Calculated properties

We ran OFR2 on orthorhombic AsMgNi2P in Fmm2, no. 42 and found that its average volume per atom is 14.1 Å3/atom.
We ran PET-MAD-S 1.6 (machine-learned potential) on orthorhombic AlCu2 in Cmc2_1, no. 36 and found that its average volume per atom is 12.8 Å3/atom.
We ran r2SCAN+rVV10 on trigonal S4SnZr in P3m1, no. 156 (1:1 superlattice) and found that its average volume per atom is 23.1 Å3/atom.
We ran PET-OMAD-S (machine-learned potential) on MgSn2 in R32 and found that its average volume per atom is 24.5 Å3/atom.